Computed values

amorphous hafnium silicon titanium zirconium oxide (Hf0.54Si0.24Ti0.11Zr0.11O2) by r2SCAN+rVV10 (remark: a learned potential made the glass; this method failed its lab check; its conductivities tend to be low) => Allen–Feldman thermal conductivity κAF at T = 100 K 0.362 W m⁻¹ K⁻¹, Allen–Feldman thermal conductivity κAF at T = 150 K 0.507 W m⁻¹ K⁻¹, Allen–Feldman thermal conductivity κAF at T = 200 K 0.616 W m⁻¹ K⁻¹, Allen–Feldman thermal conductivity κAF at T = 250 K 0.697 W m⁻¹ K⁻¹, Allen–Feldman thermal conductivity κAF at T = 400 K 0.834 W m⁻¹ K⁻¹, Allen–Feldman thermal conductivity κAF at T = 500 K 0.878 W m⁻¹ K⁻¹
a-SiO2, substitutional tin impurity at the silicon site (Sn_Si) by hybrid DFT (HSE06) (remark: this method failed its lab check; a learned potential made the glass; HSE06 spreads holes too much in silica) => SD of the (+1/0) level above EV over sites 0.28 eV, SD of the (0/-1) level above EV over sites 0.17 eV, SD of the (-1/-2) level above EV over sites 0.42 eV, SD of the (0/-2) level above EV over sites 0.22 eV
amorphous Ge30Si11Te51S8 by r2SCAN with HSE06's shift (remark: a learned potential made the glass; this method failed a lab check: Tauc gap, between like materials) => calculated Tauc band gap 0.655 eV
a-Se-As-Ge-Sb (8 at.% As, 8 at.% Ge and 5 at.% Sb, balance Se) by r2SCAN with HSE06's shift (remark: a learned potential made the glass; this method failed a lab check: Tauc gap, between like materials) => calculated Tauc band gap 1.543 eV